DFT results

A substitutional Cl impurity at the S site in LaCu₂Bi₂S₂O₄ (space group C2/m, No. 12) (1 in 8) was studied in HSE06+D3(BJ), where its density of states within about 0.4 eV of the Fermi energy equals 0.210 states/eV per atom.